Simulation summary

Calculations on Sr2IrCu3Ge4 (space group P-4m2, no. 115) with r2SCAN yield a volume of 18.5 Å³/atom.
With r2SCAN, we obtain for Sc6C3S2 (space group C2/m, no. 12) a volume of 16.3 Å³/atom.
Calculations on Rh6Ga2B (space group Fm-3m) with r2SCAN yield a volume of 13.3 Å³/atom.
Calculations on Sc3SiSe (space group P21/m, no. 11) with r2SCAN yield a volume of 22.0 Å³/atom.
Calculations on CaCuGeO4·H2O (space group P21/c) with r2SCAN+U yield a volume of 11.1 Å³/atom.
Calculations on K2CdGe2O6 (space group C2221, no. 20) with r2SCAN yield a volume of 16.7 Å³/atom.
Calculations on Hf5Fe4Ag (space group P4/mmm, no. 123) with r2SCAN yield a volume of 16.4 Å³/atom.
With r2SCAN, we obtain for Rh7Ga3 (space group C2/m, no. 12) a volume of 13.8 Å³/atom.